Computed values

cinnabar-type HgTe, Te vacancy defect, growth conditions most conducive to defect formation by r2SCAN+rVV10 with HSE06 band edges (remark: further charges may be stable) => formation energy with Fermi level at valence band top (charge +2) 0.35 eV, formation energy with Fermi level at valence band top (charge 0) 0.72 eV, formation energy with Fermi level at valence band top (charge -1) 1.56 eV, formation energy with Fermi level at valence band top (charge -2) 2.16 eV
ordered Ga0.8Al0.2Sb (space group R3m), antisite Sb on the Ga sublattice, 3a site, fractional coordinates 0, 0, 0, growth limit where the defect forms most readily by r2SCAN+rVV10 with HSE06 band edges (remark: further charges may be stable) => formation energy with Fermi level at valence band top (charge +2) 0.77 eV, formation energy with Fermi level at valence band top (charge +1) 0.99 eV, formation energy with Fermi level at valence band top (charge 0) 1.82 eV